Simulation summary

* Ru(10-11) with adsorbed SiH: rev-vdW-DF2 (remark: this method missed its lab check) ΔE_f [SiH4(g)/H2(g) reference] -2.40 eV
* Ir(111) with adsorbed CH2CHCH(CH2)O: RPBE//rev-vdW-DF2 (remark: the same calculation in rev-vdW-DF2 missed its lab check) reaction energy to form it from the gases CH4, H2O and H2 5.27 eV